First-principles data

We ran HISS on the (001) CuIrCa4 surface (C2/c) (8.0 Å film) (remark: doubtful: it includes the strain energy of another functional's geometry) and found that its γ_surf is 0.68 J/m².
When the (110) surface of Fe4Pt5 (I4/mmm) (22.7 Å film) is calculated with r2SCAN+rVV10 (remark: doubtful: it includes the strain energy of another functional's geometry), the γ_surf is 2.67 J/m².
We ran r²SCAN on Se substituting for Sn in SnS2 (I41/amd) (1 in 8) and found that its a-axis length is 7.358 Å, its lattice constant c is 10.38 Å, its average bond length at the dopant site (6 nearest neighbors) is 2.546 Å and its lattice volume change on a per-atom basis is -1.109 %.
When ZrS2 (Cmc2_1) is calculated with r2SCAN+D3(BJ), the average volume per atom is 23.0 A^3/atom.
We ran TASK on Ta2Sn2S7Se (P3m1) and found that its N(E) within ~0.4 eV of E_F is 0.272 states/eV per atom.
When the (111) Ti3Te surface (Pm-3m) (11.8 Å film) is calculated with GGA-PBEsol, the calculated E_gap is 0.00 eV.
We ran r²SCAN on the (10-10) AlAg5 surface (P-62m) (17.1 Å film) and found that its average distance from each atom to its closest neighbor is 2.792 Å, its slab thickness between the outermost nuclei is 15.76 Å and its shortest interatomic distance d_min is 2.712 Å.
We ran r²SCAN on a neutral Zn-on-Al antisite in Fe2ZnAl (P4/mmm) (32-atom cell) and found that its N(E) within ~0.4 eV of E_F is 0.528 states/eV per atom, its spin polarisation in the vicinity of the Fermi level is -38.55 %, its M_tot per cell is 38.55 μ_B and its highest spin moment of any atom is 2.642 μ_B.